Relaxed structures from a DFT study of P substituting for Si at the Σ3 (112)[1-10] symmetric tilt grain boundary in fluorite CoSi2

They can include metastable forms and reference structures, such as a clean host or a free molecule. Learned potentials proposed many of the starting structures, and made any amorphous part.

A bicrystal and its third vector (Co66PSi131), relaxed in r2SCAN:
198
Lattice="11.276 0 0 0 9.2068 -0.0037 0 -0.0097 24.1307" pbc="T T T"
Si 2.817 0.88 0.002
Si 6.576 0.884 0.005
Si 10.334 0.884 0.005
Si 0.937 2.669 0.971
Si 4.697 2.669 0.971
Si 8.455 2.669 0.971
Co 0.938 4.945 1.144
Co 4.697 4.945 1.144
Co 8.455 4.945 1.144
Si 0.937 7.258 1.172
Si 4.697 7.258 1.172
Si 8.455 7.259 1.171
Co 2.817 1.856 2.004
Co 6.576 1.858 2.006
Co 10.334 1.858 2.007
Si 2.817 8.724 2.091
Si 6.576 8.726 2.091
Si 10.334 8.726 2.091
Si 2.817 4.181 2.207
Si 6.576 4.183 2.207
Si 10.334 4.183 2.207
Si 0.937 1.138 3.197
Si 4.697 1.138 3.197
Si 8.455 1.139 3.201
Co 0.937 8.058 3.245
Co 4.697 8.058 3.245
Co 8.455 8.059 3.245
Si 0.938 5.723 3.266
Si 4.697 5.723 3.266
Si 8.455 5.724 3.266
Si 2.817 2.631 4.255
Si 6.577 2.631 4.258
Si 10.333 2.631 4.258
Co 2.817 4.948 4.343
Co 6.576 4.949 4.344
Co 10.334 4.949 4.344
Si 2.817 7.26 4.342
Si 6.576 7.261 4.345
Si 10.334 7.261 4.345
Co 0.938 1.89 5.355
Co 4.697 1.89 5.355
Co 8.455 1.889 5.363
Si 0.937 4.188 5.417
Si 4.697 4.188 5.417
Si 8.455 4.188 5.415
Si 0.936 8.791 5.414
Si 4.698 8.791 5.414
Si 8.455 8.79 5.415
Si 2.817 1.122 6.449
Si 6.573 1.124 6.455
Si 10.337 1.124 6.455
Si 2.817 5.724 6.505
Si 6.574 5.724 6.507
Si 10.336 5.724 6.507
Co 2.817 8.026 6.51
Co 6.576 8.027 6.515
Co 10.334 8.027 6.515
Si 0.94 2.65 7.538
Si 4.694 2.65 7.538
Si 8.455 2.654 7.544
Co 0.939 4.958 7.595
Co 4.696 4.958 7.595
Co 8.455 4.963 7.59
Si 0.939 7.255 7.591
Si 4.695 7.255 7.591
Si 8.455 7.259 7.601
Co 2.817 1.88 8.628
Co 6.566 1.881 8.639
Co 10.344 1.881 8.639
Si 2.817 4.179 8.655
Si 6.578 4.175 8.654
Si 10.332 4.175 8.654
Si 2.817 8.783 8.652
Si 6.571 8.783 8.656
Si 10.339 8.783 8.656
Si 0.944 1.101 9.703
Si 4.69 1.101 9.703
Si 8.455 1.115 9.651
Si 0.932 5.646 9.748
Si 4.702 5.646 9.748
Si 8.455 5.649 9.742
Co 0.94 8.021 9.818
Co 4.694 8.021 9.818
Co 8.455 8.042 9.834
Si 2.817 7.164 10.693
Si 6.575 7.164 10.69
Si 10.336 7.164 10.69
Si 2.817 2.544 10.769
Si 6.568 2.492 10.815
Si 10.342 2.492 10.815
Co 2.817 4.889 10.872
Co 6.591 4.875 10.861
Co 10.319 4.875 10.861
Si 0.929 3.975 11.843
Si 4.705 3.975 11.843
Co 8.455 1.496 11.939
Si 8.455 3.891 11.908
Co 1.004 1.58 12.013
Co 4.629 1.58 12.013
Si 0.942 8.358 12.038
Si 4.693 8.359 12.038
Si 8.455 8.31 12.064
Si 2.817 6.454 13.023
Si 6.574 6.518 13.025
Si 10.336 6.518 13.025
Co 2.817 4.127 13.195
Co 6.557 4.231 13.192
Co 10.353 4.231 13.192
P 2.817 1.899 13.292
Si 6.584 1.918 13.253
Si 10.325 1.918 13.253
Co 0.95 7.333 14.037
Co 4.684 7.333 14.037
Co 8.455 7.319 14.06
Si 0.918 0.439 14.187
Si 4.715 0.439 14.187
Si 8.455 0.45 14.163
Si 0.95 5.006 14.26
Si 4.684 5.006 14.26
Si 8.455 4.995 14.259
Si 2.817 8.041 15.248
Si 6.574 8.039 15.246
Si 10.336 8.039 15.246
Co 2.817 1.123 15.299
Co 6.58 1.123 15.32
Co 10.33 1.123 15.32
Si 6.577 3.464 15.326
Si 10.333 3.464 15.326
Si 2.817 3.461 15.361
Si 0.938 6.555 16.303
Si 4.696 6.555 16.303
Si 8.455 6.55 16.31
Si 0.934 1.926 16.417
Si 4.699 1.926 16.417
Si 8.455 1.927 16.417
Co 0.939 4.24 16.398
Co 4.695 4.24 16.398
Co 8.455 4.237 16.4
Co 2.817 7.293 17.403
Co 6.574 7.293 17.404
Co 10.336 7.293 17.404
Si 2.817 0.395 17.475
Si 6.576 0.393 17.487
Si 10.333 0.393 17.487
Si 2.817 4.996 17.485
Si 6.576 4.992 17.478
Si 10.334 4.992 17.478
Si 0.939 8.064 18.497
Si 4.695 8.064 18.497
Si 8.455 8.06 18.498
Co 0.939 1.161 18.581
Co 4.695 1.161 18.581
Co 8.455 1.16 18.585
Si 0.937 3.464 18.567
Si 4.696 3.464 18.567
Si 8.455 3.462 18.567
Si 2.817 6.527 19.585
Si 6.575 6.524 19.584
Si 10.335 6.524 19.584
Si 2.817 1.929 19.67
Si 6.574 1.928 19.671
Si 10.335 1.928 19.671
Co 2.817 4.22 19.662
Co 6.575 4.219 19.661
Co 10.334 4.219 19.661
Si 0.938 0.404 20.72
Si 4.695 0.404 20.72
Si 8.455 0.403 20.722
Si 0.937 5.011 20.722
Si 4.697 5.011 20.722
Si 8.455 5.009 20.721
Co 0.938 7.303 20.668
Co 4.696 7.303 20.668
Co 8.455 7.3 20.668
Si 2.817 8.074 21.697
Si 6.576 8.072 21.695
Si 10.334 8.072 21.695
Si 2.817 3.55 21.824
Si 6.576 3.549 21.824
Si 10.334 3.549 21.824
Co 2.817 1.148 21.906
Co 6.575 1.145 21.908
Co 10.334 1.145 21.908
Si 0.938 2.032 22.76
Si 4.696 2.032 22.76
Si 8.455 2.031 22.759
Si 0.938 6.69 22.843
Si 4.696 6.69 22.843
Si 8.455 6.69 22.844
Co 0.937 4.319 22.937
Co 4.697 4.319 22.937
Co 8.455 4.319 22.937
Si 2.817 5.299 23.979
Si 6.576 5.301 23.979
Si 10.334 5.301 23.979
Co 2.817 7.683 23.987
Co 6.575 7.687 23.985
Co 10.335 7.687 23.985

A bicrystal and its third vector (Co22PSi43), relaxed in r2SCAN:
66
Lattice="3.7587 0 0 0 9.2068 -0.0132 0 -0.0345 24.1092" pbc="T T T"
Si 2.82 0.858 0.005
Si 0.94 2.667 0.975
Co 0.94 4.945 1.142
Si 0.94 7.259 1.173
Co 2.819 1.855 2.01
Si 2.819 8.725 2.092
Si 2.819 4.179 2.205
Si 0.94 1.138 3.205
Co 0.94 8.059 3.246
Si 0.94 5.723 3.264
Si 2.819 2.63 4.262
Co 2.819 4.948 4.339
Si 2.819 7.259 4.341
Co 0.94 1.89 5.368
Si 0.94 4.184 5.411
Si 0.94 8.793 5.414
Si 2.819 1.124 6.469
Si 2.819 5.722 6.5
Co 2.819 8.026 6.508
Si 0.94 2.639 7.557
Co 0.94 4.952 7.583
Si 0.94 7.255 7.581
Si 2.819 4.174 8.645
Si 2.819 8.783 8.649
Co 2.819 1.874 8.665
Si 0.939 1.098 9.745
Si 0.94 5.661 9.723
Co 0.94 8.02 9.803
Si 2.819 7.172 10.688
Si 2.819 2.525 10.812
Co 2.819 4.89 10.849
Si 0.94 4.019 11.796
Si 0.94 8.37 12.018
Co 0.939 1.617 12.072
Si 2.819 6.43 13.006
Co 2.82 4.089 13.163
P 2.818 1.868 13.286
Co 0.94 7.29 14.009
Si 0.94 0.373 14.205
Si 0.94 4.965 14.234
Si 2.819 7.99 15.226
Co 2.819 1.082 15.287
Si 2.82 3.423 15.339
Si 0.94 6.513 16.283
Si 0.94 1.887 16.407
Co 0.94 4.201 16.368
Co 2.819 7.248 17.382
Si 2.819 0.348 17.462
Si 2.82 4.952 17.464
Si 0.94 3.424 18.544
Si 0.94 8.019 18.478
Co 0.94 1.119 18.561
Co 2.819 4.174 19.64
Si 2.819 6.481 19.563
Si 2.819 1.883 19.651
Co 0.94 7.257 20.647
Si 0.94 0.359 20.701
Si 0.94 4.965 20.702
Si 2.819 8.027 21.677
Si 2.82 3.501 21.802
Co 2.82 1.1 21.887
Si 0.94 1.985 22.74
Si 0.94 6.643 22.822
Co 0.94 4.272 22.915
Si 2.819 5.25 23.957
Co 2.819 7.635 23.966
